Relaxed structures from a DFT study of interstitial Ru in GaAl3P4 (P-43m)

They can include metastable forms and reference structures, such as a clean host or a free molecule. Learned potentials proposed many of the starting structures, and made any amorphous part.

A periodic cell (Al18Ga6P24Ru, charge +2), relaxed in r2SCAN:
49
Lattice="-5.4726 -5.4726 5.4726 -5.4726 5.4726 5.4726 -5.4726 0 -10.9453" pbc="T T T"
P -6.833 -1.348 -9.538
P -6.848 1.384 -6.809
Al -8.335 -2.623 -5.56
Ga -5.484 0.006 -5.451
Al -8.246 2.77 -5.476
Ga -10.931 5.448 -5.482
P -9.517 -4.099 -4.094
P -6.858 -1.433 -4.088
P -12.315 -1.349 -4.08
P -9.592 1.383 -4.089
Al -10.957 -2.737 -2.731
Al -8.218 0.014 -2.74
Al -2.717 0.044 -2.72
Al -10.962 2.738 -2.709
Al -5.374 -2.623 -2.624
P -9.539 -1.405 -1.413
P -6.863 1.386 -1.372
P -4.059 -1.289 -1.302
P -12.365 1.383 -1.301
P -9.634 4.073 -1.307
Ga -10.864 -0.097 -0.099
Al -8.214 -2.74 0
Ga -5.492 0.04 0.023
Al -8.227 2.743 0.014
P -9.59 -4.091 1.379
P -12.334 -1.303 1.389
P -6.873 -1.349 1.356
Ru -12.329 1.383 1.382
P -9.65 1.38 1.391
P -4.118 1.398 1.379
P -6.868 4.126 1.367
Al -5.504 -2.719 2.723
Al -2.743 0.043 2.736
Al -5.503 2.744 2.73
Al -10.936 -2.704 2.767
Al -13.778 -0.079 2.847
Al -8.246 -0.014 2.762
P -12.299 1.377 4.047
P -6.817 -4.08 4.134
P -9.563 -1.383 4.126
P -4.174 -1.289 4.06
P -6.884 1.394 4.097
P -4.133 4.092 4.099
Al -8.201 -2.733 5.5
Ga -10.917 -0.027 5.469
Ga -5.518 0.042 5.481
Al -8.197 2.757 5.504
P -9.588 1.39 6.846
Al -8.258 -0.016 8.229

A periodic cell (Al18Ga6P24Ru, charge +4), relaxed in r2SCAN:
49
Lattice="-5.4726 -5.4726 5.4726 -5.4726 5.4726 5.4726 -5.4726 0 -10.9453" pbc="T T T"
P -6.83 -1.347 -9.536
Al -8.201 0.047 -8.21
P -6.845 1.382 -6.812
Al -8.334 -2.582 -5.563
Ga -5.475 0.018 -5.455
Al -8.251 2.766 -5.48
P -9.489 -4.1 -4.11
P -6.852 -1.42 -4.091
P -12.307 -1.343 -4.08
P -9.598 1.379 -4.093
P -4.116 1.381 -4.089
Al -10.962 -2.736 -2.733
Al -8.22 0.03 -2.741
Al -2.711 0.056 -2.723
Al -10.962 2.738 -2.711
Al -5.386 -2.578 -2.604
P -9.517 -1.421 -1.431
P -6.866 1.386 -1.362
P -4.033 -1.264 -1.28
P -12.373 1.374 -1.287
P -9.647 4.064 -1.299
Ga -10.869 -0.132 -0.115
Al -8.215 -2.74 0.008
Ga -5.502 0.045 0.023
Al -8.236 2.748 0.021
P -12.325 -1.314 1.379
P -6.875 -1.347 1.356
Ru -12.323 1.363 1.378
P -9.682 1.372 1.401
P -4.12 1.407 1.383
P -6.875 4.131 1.366
Al -5.497 -2.724 2.721
Al -5.521 2.742 2.728
Al -10.934 -2.706 2.773
Al -8.255 -0.028 2.763
Al -13.774 -0.101 2.854
P -4.19 -1.269 4.038
P -12.282 1.377 4.036
P -6.806 -4.075 4.147
P -9.57 -1.392 4.137
P -6.899 1.394 4.093
P -4.135 4.082 4.096
Al -8.187 -2.732 5.5
Ga -10.909 -0.039 5.476
Ga -5.517 0.048 5.474
Al -8.201 2.748 5.506
Ga -5.459 5.433 5.46
P -9.591 1.389 6.848
Al -8.265 -0.027 8.225

A periodic cell (Al18Ga6P24Ru, charge +4, atomic moments summing to 1.4 μB), relaxed in r2SCAN with forces of up to 0.19 eV/Å left:
49
Lattice="-5.4726 -5.4726 5.4726 -5.4726 5.4726 5.4726 -5.4726 0 -10.9453" pbc="T T T"
P -6.834 1.334 -6.854
Al -8.206 -2.613 -5.479
Ga -5.475 -0.002 -5.457
Al -8.206 2.611 -5.475
P -9.595 -4.141 -4.104
P -6.813 -1.372 -4.09
P -9.583 1.329 -4.096
Al -10.858 2.788 -2.811
Al -11.019 -2.692 -2.681
Al -8.167 0.004 -2.746
Al -2.769 -0.003 -2.746
Al -5.363 2.654 -2.648
P -6.812 -4.087 -1.352
P -9.524 -1.403 -1.411
P -4.106 -1.36 -1.376
P -12.299 1.331 -1.358
P -6.846 1.379 -1.37
P -15.074 -1.324 -1.34
P -9.596 4.082 -1.336
Al -8.179 -2.738 0.014
Ru -13.683 0.01 -0.01
Ga -10.709 -0.009 0.017
Ga -5.469 -0.018 -0.008
Ga -0.23 -0.015 -0.027
Al -8.171 2.746 0.006
P -9.581 -4.095 1.334
P -6.836 -1.357 1.365
P -1.424 -1.401 1.414
P -12.311 -1.319 1.354
P -9.524 1.404 1.4
P -4.092 1.373 1.357
P -6.836 4.144 1.372
Al -5.566 2.651 2.627
Al -5.487 -2.733 2.714
Al -8.165 0.002 2.738
Al -2.779 0.006 2.747
Al -10.93 2.738 2.75
Al -13.667 -0.002 2.882
P -6.89 -4.07 4.065
P -4.135 -1.372 4.088
P -9.571 -1.327 4.091
P -6.827 1.389 4.133
Al -8.239 -2.729 5.456
Ga -10.942 -0.007 5.465
Ga -5.475 -0.004 5.453
Al -8.237 2.739 5.453
P -6.831 -1.388 6.809
P -9.604 1.386 6.819
Al -8.22 0.005 8.06

A periodic cell (Al18Ga6P24Ru, atomic moments summing to 1.6 μB), relaxed in r2SCAN:
49
Lattice="-5.4726 -5.4726 5.4726 -5.4726 5.4726 5.4726 -5.4726 0 -10.9453" pbc="T T T"
P -6.842 -1.366 -9.567
P -6.842 1.368 -6.847
Al -8.271 -2.677 -5.542
Ga -5.484 0.003 -5.461
Al -8.215 2.73 -5.478
Ga -10.937 5.46 -5.478
P -9.564 -4.115 -4.11
P -6.846 -1.375 -4.103
P -9.583 1.367 -4.105
Al -10.946 -2.754 -2.756
Al -8.194 0.011 -2.751
Al -5.405 -2.675 -2.677
Al -2.717 0.016 -2.742
Al -10.958 2.723 -2.735
Al -5.469 2.727 -2.733
P -9.539 -1.405 -1.409
P -12.333 1.368 -1.381
P -6.842 1.369 -1.36
P -4.067 -1.331 -1.336
P -9.608 4.069 -1.334
Ga -10.879 -0.086 -0.07
Al -8.191 -2.756 -0.005
Ga -5.479 0.011 0.013
Al -8.207 2.727 0.016
P -9.569 -4.105 1.368
P -12.325 -1.4 1.379
P -6.846 -1.369 1.364
Ru -12.314 1.366 1.368
P -9.569 1.37 1.383
P -4.104 1.38 1.368
P -6.839 4.1 1.375
Al -5.481 -2.739 2.719
Al -8.216 -0.006 2.74
Al -2.736 0.014 2.726
Al -5.474 2.734 2.74
Al -13.739 -0.075 2.793
P -6.83 -4.097 4.104
P -9.573 -1.379 4.1
P -4.143 -1.33 4.072
P -12.305 1.359 4.091
P -6.853 1.375 4.103
P -4.104 4.094 4.098
Al -8.208 -2.738 5.466
Ga -10.94 -0.014 5.464
Ga -5.496 0.015 5.482
Al -8.2 2.736 5.489
P -6.846 -1.376 6.839
P -9.578 1.367 6.837
Al -8.218 -0.008 8.208

A periodic cell (Al18Ga6P24Ru, charge -2), relaxed in r2SCAN:
49
Lattice="-5.4726 -5.4726 5.4726 -5.4726 5.4726 5.4726 -5.4726 0 -10.9453" pbc="T T T"
Al -8.199 -0.003 -8.191
P -6.824 1.407 -6.878
P -9.576 -1.369 -6.827
Ga -10.941 0.003 -5.463
Ga -5.438 0.045 -5.528
Al -8.193 2.724 -5.461
Al -8.222 -2.724 -5.397
P -9.651 -4.172 -4.184
P -6.775 -1.296 -4.178
P -12.297 -1.373 -4.095
P -9.568 1.359 -4.094
Al -2.769 0.005 -2.762
Al -10.858 -2.721 -2.75
Ru -8.2 -2.744 -2.736
Al -5.56 -2.725 -2.725
Al -8.21 -0.072 -2.737
Al -13.653 0.005 -2.718
Al -10.936 2.726 -2.723
Al -5.484 2.726 -2.747
P -4.123 -1.369 -1.381
P -6.852 1.359 -1.379
P -9.556 4.116 -1.395
P -9.649 -1.292 -1.298
P -12.336 1.403 -1.344
Al -8.199 -2.719 -0.076
Ga -5.48 0.004 -0.009
Al -8.229 2.725 -0.013
Ga -10.991 0.046 0.06
P -9.56 -4.068 1.34
P -12.342 -1.359 1.399
P -6.844 -1.37 1.354
P -9.595 1.405 1.404
P -4.091 1.359 1.366
P -6.86 4.065 1.392
Al -5.473 -2.726 2.736
Al -8.221 -0.002 2.718
Al -13.684 0.073 2.736
Al -5.473 2.706 2.737
P -6.855 -4.115 4.072
P -9.554 -1.402 4.096
P -6.856 1.359 4.107
P -4.087 4.069 4.08
P -12.246 1.299 4.186
Ga -5.508 5.411 5.433
Al -8.182 -2.746 5.475
Ga -10.918 -0.062 5.511
Al -8.24 2.729 5.466
P -6.867 4.067 6.849
P -9.566 1.359 6.867

A periodic cell (Al18Ga6P24Ru, charge -1, atomic moments summing to 0.8 μB), relaxed in r2SCAN with forces of up to 0.15 eV/Å left:
49
Lattice="-5.4726 -5.4726 5.4726 -5.4726 5.4726 5.4726 -5.4726 0 -10.9453" pbc="T T T"
Al -8.205 0.009 -8.196
P -9.575 -1.36 -6.834
P -6.829 1.39 -6.849
Ga -10.947 0.002 -5.467
Ga -5.441 0.021 -5.508
Al -8.198 2.737 -5.462
Al -8.216 -2.74 -5.448
P -9.678 -4.124 -4.218
P -12.303 -1.365 -4.091
P -6.823 -1.301 -4.135
P -9.581 1.378 -4.109
Ru -8.208 -2.852 -2.74
Al -10.905 -2.74 -2.742
Al -5.518 -2.744 -2.73
Al -13.667 0.012 -2.728
Al -8.211 0.007 -2.735
Al -2.754 0.014 -2.748
Al -10.937 2.739 -2.731
Al -5.482 2.738 -2.742
P -4.12 -1.361 -1.386
P -12.318 1.391 -1.36
P -6.839 1.379 -1.365
P -9.554 4.126 -1.398
P -9.603 -1.299 -1.338
Al -8.201 -2.738 -0.031
Ga -10.986 0.025 0.042
Ga -5.474 0.002 -0.005
Al -8.224 2.74 -0.013
P -9.575 -4.081 1.355
P -12.343 -1.352 1.4
P -6.845 -1.363 1.36
P -9.591 1.392 1.377
P -4.094 1.364 1.362
P -6.861 4.073 1.396
Al -5.473 -2.727 2.737
Al -8.214 0.01 2.721
Al -13.682 0.08 2.735
Al -5.474 2.706 2.736
P -6.835 -4.116 4.091
P -9.539 -1.403 4.091
P -6.854 1.364 4.11
P -4.087 4.074 4.076
P -12.216 1.34 4.216
Ga -5.516 5.374 5.436
Al -8.175 -2.749 5.48
Ga -10.903 -0.099 5.513
Al -8.246 2.726 5.46
P -9.584 1.359 6.853
P -6.881 4.066 6.853

A periodic cell (Al18Ga6P24Ru, charge +1, atomic moments summing to 0.8 μB), relaxed in r2SCAN:
49
Lattice="-5.4726 -5.4726 5.4726 -5.4726 5.4726 5.4726 -5.4726 0 -10.9453" pbc="T T T"
P -6.862 -1.363 -9.522
P -6.88 1.379 -6.793
Al -8.36 -2.663 -5.512
Ga -5.495 -0.004 -5.45
Al -8.251 2.774 -5.448
P -9.632 -4.097 -4.085
P -6.858 -1.429 -4.09
P -9.598 1.382 -4.069
Al -11.007 -2.738 -2.719
Al -5.347 -2.666 -2.679
Al -8.208 0.003 -2.74
Al -2.72 0.04 -2.743
Al -10.975 2.733 -2.684
P -9.56 -1.398 -1.412
P -6.835 1.381 -1.389
P -4.053 -1.31 -1.33
P -12.367 1.383 -1.283
P -9.618 4.075 -1.309
Al -8.205 -2.746 -0.031
Ga -10.821 -0.056 -0.045
Ga -5.475 0.031 0.005
Ga -0.041 -0.01 0.014
Al -8.175 2.746 0.004
P -6.848 -1.368 1.335
P -9.583 -4.089 1.359
P -12.336 -1.306 1.39
Ru -12.329 1.38 1.381
P -9.523 1.384 1.383
P -4.118 1.397 1.379
P -6.835 4.137 1.359
Al -10.933 -2.7 2.738
Al -5.504 -2.727 2.725
Al -8.186 -0.009 2.745
Al -5.489 2.756 2.741
Al -13.811 -0.046 2.802
Al -2.763 0.033 2.753
P -12.297 1.374 4.028
P -6.847 -4.078 4.121
P -9.558 -1.363 4.098
P -4.182 -1.309 4.085
P -6.858 1.394 4.112
P -4.143 4.111 4.126
Ga -10.914 -0.002 5.447
Al -8.218 -2.719 5.489
Ga -5.516 0.037 5.504
Al -8.201 2.749 5.504
P -6.873 -1.342 6.874
P -9.586 1.389 6.85
Al -8.257 0.002 8.253

A periodic cell (Al18Ga6P24Ru, charge +3, atomic moments summing to 0.7 μB), relaxed in r2SCAN:
49
Lattice="-5.4726 -5.4726 5.4726 -5.4726 5.4726 5.4726 -5.4726 0 -10.9453" pbc="T T T"
P -6.836 -1.35 -9.536
P -6.847 1.382 -6.817
Al -8.34 -2.589 -5.554
Ga -5.475 0.021 -5.459
Al -8.254 2.762 -5.483
P -9.497 -4.101 -4.096
P -6.853 -1.416 -4.09
P -12.312 -1.342 -4.083
P -9.601 1.38 -4.093
P -4.115 1.38 -4.092
Al -10.966 -2.729 -2.735
Al -8.221 0.033 -2.739
Al -2.708 0.053 -2.717
Al -10.964 2.743 -2.711
Al -5.384 -2.582 -2.61
P -9.52 -1.414 -1.428
P -6.866 1.385 -1.36
P -4.038 -1.281 -1.29
P -12.366 1.376 -1.285
P -9.64 4.07 -1.303
Ga -10.869 -0.133 -0.11
Al -8.211 -2.737 0.009
Ga -5.494 0.038 0.027
Al -8.23 2.753 0.021
P -12.323 -1.317 1.378
P -6.87 -1.35 1.357
Ru -12.322 1.38 1.377
P -9.675 1.373 1.391
P -4.117 1.401 1.378
P -6.871 4.13 1.37
Al -5.507 -2.725 2.725
Al -2.744 0.043 2.731
Al -5.509 2.744 2.724
Al -10.932 -2.711 2.778
Al -13.771 -0.102 2.846
Al -8.25 -0.028 2.763
P -4.181 -1.284 4.047
P -12.29 1.378 4.035
P -9.568 -1.386 4.13
P -6.891 1.395 4.082
P -4.134 4.089 4.1
P -6.812 -4.074 4.15
Al -8.201 -2.729 5.507
Ga -10.91 -0.038 5.479
Ga -5.523 0.043 5.471
Al -8.193 2.745 5.504
Ga -5.468 5.434 5.463
P -9.589 1.392 6.849
Al -8.263 -0.025 8.226

A periodic cell (Al18Ga6P24Ru, charge -1, atomic moments summing to 0.8 μB), relaxed in r2SCAN with forces of up to 0.17 eV/Å left:
49
Lattice="-5.4726 -5.4726 5.4726 -5.4726 5.4726 5.4726 -5.4726 0 -10.9453" pbc="T T T"
P -6.822 1.351 -6.889
Al -8.203 -2.726 -5.49
Ga -5.448 0 -5.501
Al -8.234 2.68 -5.532
P -9.556 -4.099 -4.124
P -6.83 -1.36 -4.136
P -9.586 1.346 -4.125
Al -10.921 -2.729 -2.755
Al -8.183 0.008 -2.757
Al -2.737 0.008 -2.776
Al -10.927 2.747 -2.759
P -6.876 -4.031 -1.353
P -4.094 -1.359 -1.401
P -9.564 -1.348 -1.39
P -12.308 1.39 -1.39
P -6.814 1.399 -1.418
P -9.548 4.125 -1.42
Al -8.184 2.761 -0.061
Al -8.232 -2.711 0.01
Ga -16.384 -0.001 -0.03
Ga -10.948 0.003 -0.022
Ga -5.474 0.008 -0.042
P -12.377 -1.401 1.238
P -6.842 -1.347 1.347
P -9.519 1.434 1.314
P -6.834 4.121 1.326
P -9.592 -4.084 1.357
P -4.101 1.35 1.354
Al -10.937 -2.666 2.699
Al -5.47 -2.728 2.692
Al -13.623 0.006 2.695
Ru -10.935 -0.036 2.683
Al -8.231 -0.003 2.711
Al -2.724 -0.019 2.704
Al -10.943 2.739 2.711
Al -5.476 2.744 2.691
P -6.812 -4.121 4.064
P -9.492 -1.411 4.146
P -4.101 -1.373 4.074
P -6.838 1.373 4.062
Ga -10.924 0.005 5.432
Ga -5.482 -0.004 5.436
Al -8.195 2.746 5.428
Al -8.171 -2.786 5.469
P -6.828 -1.373 6.823
P -9.554 1.383 6.802
P -6.821 4.102 6.803
Al -8.192 0.008 8.18
P -9.567 -1.373 9.529

A periodic cell (Al18Ga6P24Ru, charge -1, atomic moments summing to 0.8 μB), relaxed in r2SCAN with forces of up to 0.21 eV/Å left:
49
Lattice="-5.4726 -5.4726 5.4726 -5.4726 5.4726 5.4726 -5.4726 0 -10.9453" pbc="T T T"
Al -8.166 -0.016 -8.215
P -9.519 -1.344 -6.835
P -6.812 1.338 -6.835
P -9.548 4.069 -6.814
Al -8.189 -2.788 -5.479
Ga -10.908 0.017 -5.454
Ga -5.454 -0.028 -5.465
Al -8.163 2.706 -5.455
Ru -10.877 -3.004 -5.39
P -6.815 -1.407 -4.108
P -12.278 -1.34 -4.064
P -4.069 1.325 -4.109
P -9.52 1.351 -4.075
P -12.273 4.069 -4.089
P -9.399 -4.145 -3.985
Al -2.752 -0.114 -2.77
Al -10.922 -2.794 -2.746
Al -8.174 -0.053 -2.726
Al -13.673 -0.018 -2.71
Al -10.912 2.697 -2.721
Al -5.407 2.681 -2.707
P -9.546 -1.416 -1.364
P -12.277 1.328 -1.36
P -6.801 1.316 -1.359
P -4.1 -1.436 -1.349
P -9.554 4.037 -1.323
Al -8.167 -2.765 0.016
Ga -10.905 -0.044 0.004
Ga -5.439 -0.042 0.031
Al -8.175 2.665 0.017
P -12.246 -1.431 1.391
P -6.798 -1.411 1.407
P -9.551 1.319 1.395
P -4.059 1.346 1.372
P -6.796 4.037 1.362
Al -10.943 2.686 2.741
Al -5.433 -2.784 2.805
Al -13.631 -0.106 2.784
Al -8.177 -0.048 2.759
Al -5.425 2.695 2.753
P -6.92 -4.173 3.992
P -9.519 -1.417 4.143
P -12.286 1.316 4.128
P -6.821 1.349 4.107
Ga -5.503 5.44 5.433
Al -8.112 -2.792 5.497
Ga -10.899 -0.036 5.493
Al -8.177 2.702 5.498
P -9.556 1.35 6.867

A periodic cell (Al18Ga6P24Ru, charge -2), relaxed in r2SCAN with forces of up to 0.12 eV/Å left:
49
Lattice="-5.4726 -5.4726 5.4726 -5.4726 5.4726 5.4726 -5.4726 0 -10.9453" pbc="T T T"
P -6.855 1.361 -6.839
Al -8.239 -2.73 -5.464
Al -8.235 2.705 -5.459
Ga -5.492 -0.001 -5.444
P -9.603 -4.126 -4.115
P -12.313 -1.401 -4.093
P -6.868 -1.37 -4.078
P -9.612 1.358 -4.083
Al -2.742 0.04 -2.756
Al -10.934 -2.748 -2.724
Al -5.511 -2.724 -2.651
Al -13.685 -0.062 -2.697
Al -8.229 0.001 -2.715
Al -11.008 2.725 -2.732
Al -5.481 2.736 -2.72
P -6.961 -4.146 -1.464
P -4.068 -1.307 -1.413
P -6.862 1.372 -1.356
P -9.631 4.069 -1.358
P -9.587 -1.365 -1.346
P -12.339 1.352 -1.335
Ru -5.487 -2.838 0.031
Al -8.162 -2.73 -0.003
Ga -10.945 0.014 0.032
Ga -5.494 -0.034 0.014
Ga -0.054 0.009 -0.01
Al -8.229 2.738 0.024
P -9.586 -4.072 1.353
P -12.328 -1.398 1.356
P -1.415 -1.369 1.364
P -6.937 -1.297 1.431
P -9.617 1.407 1.407
P -4.13 1.375 1.377
P -6.856 4.126 1.365
Al -5.495 -2.724 2.664
Al -13.727 -0.06 2.726
Al -2.767 0.001 2.737
Al -5.516 2.738 2.74
Al -8.255 0.048 2.784
P -6.851 -4.068 4.085
P -4.134 -1.37 4.094
P -9.616 -1.349 4.129
P -6.88 1.402 4.144
P -4.139 4.071 4.139
Al -8.237 -2.735 5.467
Ga -5.503 -0.003 5.465
Ga -10.966 0.059 5.482
Al -8.315 2.726 5.505
P -9.508 1.312 6.969

A periodic cell (Al18Ga6P24Ru, charge -1, atomic moments summing to 0.8 μB), relaxed in r2SCAN with forces of up to 0.20 eV/Å left:
49
Lattice="-5.4726 -5.4726 5.4726 -5.4726 5.4726 5.4726 -5.4726 0 -10.9453" pbc="T T T"
P -6.862 1.361 -6.877
Al -8.308 -2.734 -5.451
Ga -5.531 -0.022 -5.494
Al -8.247 2.703 -5.498
P -9.578 -4.195 -4.067
P -6.891 -1.385 -4.111
P -4.146 1.337 -4.123
P -9.625 1.355 -4.115
Al -10.947 -2.745 -2.776
Al -2.798 -0.077 -2.774
Al -8.256 -0.016 -2.755
Al -5.535 -2.764 -2.747
Al -11.005 2.707 -2.742
Al -5.495 2.709 -2.743
P -6.887 -4.131 -1.369
P -9.609 -1.382 -1.379
P -4.163 -1.414 -1.375
P -6.879 1.344 -1.388
P -12.385 1.372 -1.351
P -9.627 4.06 -1.369
Al -8.249 -2.752 -0.003
Ga -11.004 -0.02 -0.024
Ga -5.509 -0.018 -0.004
Al -8.253 2.695 -0.015
P -12.34 -1.419 1.35
P -4.125 1.378 1.312
P -6.872 4.056 1.337
P -6.887 -1.376 1.367
P -9.633 1.346 1.358
Al -13.701 -0.068 2.743
Al -8.257 -0.015 2.726
Al -2.742 0.023 2.661
Al -5.499 2.704 2.715
Al -5.554 -2.72 2.796
P -6.923 -4.205 4.032
P -4.051 -1.313 4.048
P -9.623 -1.374 4.089
P -6.894 1.358 4.086
P -4.143 4.075 4.087
Al -8.195 -2.743 5.407
Ga -5.5 -0.009 5.424
Ru -5.577 -2.6 5.479
Ga -10.977 -0.005 5.48
Al -8.259 2.71 5.475
Ga -5.507 5.441 5.458
P -6.876 4.081 6.82
P -6.953 -1.363 6.924
P -9.65 1.39 6.866
Al -8.287 0.022 8.228

A periodic cell (Al18Ga6P24Ru, charge -2), relaxed in r2SCAN with forces of up to 0.14 eV/Å left:
49
Lattice="-5.4726 -5.4726 5.4726 -5.4726 5.4726 5.4726 -5.4726 0 -10.9453" pbc="T T T"
Ga -5.483 0.001 -10.919
P -6.856 -1.369 -9.551
Al -8.226 -0.005 -8.189
P -9.573 -1.372 -6.811
P -6.866 1.382 -6.836
Al -8.137 -2.738 -5.468
Ga -5.487 0 -5.466
Al -8.229 2.742 -5.451
Ga -10.94 0.012 -5.448
P -9.577 -4.072 -4.116
P -6.903 -1.282 -4.056
P -9.608 1.402 -4.07
Al -10.95 -2.737 -2.725
Al -8.249 0.037 -2.693
Al -2.759 -0.004 -2.735
Al -10.98 2.736 -2.655
Al -5.514 2.736 -2.732
P -12.44 1.32 -1.474
P -6.851 -4.07 -1.392
P -4.13 -1.372 -1.378
P -9.556 4.165 -1.401
P -9.607 -1.358 -1.345
P -6.879 1.401 -1.33
Al -8.222 -2.73 0.001
Ga -10.963 0.04 0.006
Ga -5.497 0 -0.009
Ru -10.964 2.569 0.011
Al -8.313 2.727 0.026
P -9.588 -4.088 1.382
P -12.326 -1.351 1.367
P -6.826 -1.397 1.382
P -4.135 1.358 1.39
P -6.883 4.104 1.359
P -9.493 1.318 1.495
Al -13.693 0.028 2.722
Al -10.957 2.743 2.662
Al -5.535 2.725 2.736
Al -5.449 -2.749 2.752
Al -8.21 -0.068 2.775
P -6.849 -4.113 4.103
P -9.61 -1.404 4.14
P -6.864 1.349 4.132
P -4.157 4.069 4.11
Al -8.229 -2.77 5.484
Ga -10.993 0.012 5.458
Al -8.229 2.743 5.482
P -6.849 -1.401 6.823
P -9.597 1.348 6.826
Al -8.251 -0.066 8.19

A periodic cell (Al18Ga6P24Ru, charge -2), relaxed in r2SCAN:
49
Lattice="-5.4726 -5.4726 5.4726 -5.4726 5.4726 5.4726 -5.4726 0 -10.9453" pbc="T T T"
P -6.817 1.383 -6.85
P -9.561 4.097 -6.832
Al -8.197 -2.703 -5.482
Ga -5.443 0.018 -5.458
Al -8.191 2.736 -5.473
P -9.561 -4.094 -4.126
P -12.277 -1.373 -4.104
P -6.83 -1.345 -4.096
P -9.566 1.386 -4.096
Al -2.698 0.075 -2.766
Al -10.901 -2.723 -2.735
Al -5.471 -2.694 -2.67
Al -13.65 -0.017 -2.722
Al -8.184 0.027 -2.727
Al -10.958 2.75 -2.741
P -3.996 -1.299 -1.463
P -9.541 -1.349 -1.366
P -12.294 1.376 -1.35
P -6.817 1.391 -1.363
P -9.577 4.096 -1.374
Al -8.114 -2.699 -0.008
Ru -5.469 -2.683 0.02
Ga -10.9 0.023 0.015
Ga -5.451 -0.04 -0.003
Al -8.188 2.756 0.015
P -9.543 -4.051 1.337
P -12.292 -1.371 1.352
P -1.366 -1.342 1.361
P -9.585 1.423 1.39
P -4.091 1.389 1.359
P -6.819 4.147 1.36
P -6.92 -1.282 1.456
Al -10.912 -2.717 2.741
Al -5.455 -2.7 2.654
Al -13.68 -0.017 2.717
Al -2.728 0.023 2.728
Al -5.476 2.753 2.727
Al -8.219 0.071 2.768
P -12.373 1.342 4.018
P -6.8 -4.05 4.081
P -9.573 -1.326 4.116
P -4.096 -1.346 4.086
P -6.844 1.422 4.133
Ga -5.474 -5.449 5.45
Al -8.195 -2.714 5.456
Ga -5.462 0.022 5.454
Ga -10.934 0.071 5.472
Al -8.268 2.773 5.484
P -9.482 1.334 6.917

A periodic cell (Al36Ga12P48Ru, charge +2), relaxed in r2SCAN:
97
Lattice="5.4726 10.9453 5.4726 5.4726 5.4726 -10.9453 -5.4726 10.9453 -5.4726" pbc="T T T"
Al 2.723 21.856 -13.67
Al 2.634 16.311 -13.576
P 4.088 12.336 -12.326
P 1.307 14.985 -12.246
Al 2.723 19.168 -10.969
Ga 5.451 10.974 -10.943
Al 2.736 13.657 -10.907
Ga -0.022 16.417 -10.909
Ga 5.464 21.918 -10.921
P 4.124 9.553 -9.594
P 1.354 12.292 -9.554
P -1.386 15.029 -9.56
P 4.116 15.054 -9.591
P 1.382 17.789 -9.588
P 4.109 20.506 -9.592
Al 5.5 8.219 -8.196
Al 2.776 10.944 -8.234
Al 0.011 13.691 -8.189
Al 5.478 13.68 -8.206
Al 2.76 16.431 -8.223
Al 5.472 19.146 -8.209
Al 0.006 19.15 -8.206
Al 2.728 21.867 -8.219
Al 8.207 21.883 -8.207
Al 5.444 24.601 -8.213
P 4.125 6.821 -6.862
P 1.442 9.501 -6.908
P 1.386 15.057 -6.861
P 6.826 9.589 -6.828
P -1.371 12.31 -6.778
P 4.091 12.318 -6.834
P 6.842 15.042 -6.845
P 4.103 17.788 -6.838
P 1.367 20.512 -6.841
P 6.841 20.517 -6.845
P 4.086 23.238 -6.849
Ga 0.122 10.821 -5.589
Al -2.836 13.775 -5.57
Al 2.783 8.178 -5.465
Ga 5.464 10.965 -5.452
Al 2.722 13.699 -5.484
Al 8.212 13.677 -5.483
Ga 0.025 16.392 -5.494
Ga 5.468 16.403 -5.482
Al 2.729 19.148 -5.472
Al 8.203 19.141 -5.48
Ga 5.467 21.882 -5.48
Al 2.731 24.612 -5.479
P 1.357 6.863 -4.116
P -1.375 9.64 -4.098
P 4.098 9.582 -4.097
P -4.025 12.304 -4.098
Ru -1.37 12.31 -4.106
P 1.306 12.316 -4.102
P 6.851 12.318 -4.102
P -1.366 14.965 -4.107
P 4.096 15.039 -4.1
P 9.589 15.05 -4.112
P 1.364 17.766 -4.105
P 6.842 17.768 -4.116
P 4.097 20.527 -4.098
Al 2.735 5.494 -2.758
Al -0.018 19.129 -2.757
Al 5.46 19.124 -2.773
Al 0.015 8.228 -2.719
Al 2.722 10.929 -2.719
Al 5.475 13.675 -2.737
Al 2.764 16.439 -2.738
Al 8.207 16.403 -2.745
Al 2.718 21.869 -2.723
Al 0.1 13.777 -2.636
P 1.306 4.157 -1.427
P 4.109 6.82 -1.368
P 1.391 9.555 -1.355
P -1.372 12.31 -1.45
P 4.098 12.31 -1.379
P 6.842 15.044 -1.37
P -1.376 17.768 -1.384
P 4.113 17.808 -1.354
P 1.353 20.499 -1.389
P 1.428 15.106 -1.307
Al 2.757 8.182 0.017
Ga 0.028 10.926 -0.021
Ga 5.474 10.935 -0.005
Al 2.761 13.663 0.02
Ga 5.476 16.411 -0.003
Al 2.719 19.172 -0.013
Ga 0.017 21.865 -0.025
P 1.376 6.823 1.376
P 4.104 9.574 1.365
P 1.365 12.31 1.363
P 6.849 12.305 1.374
P 4.106 15.053 1.37
P 1.383 17.804 1.381
Al 2.735 10.932 2.735
Al 5.452 13.659 2.713
P 4.109 12.306 4.107
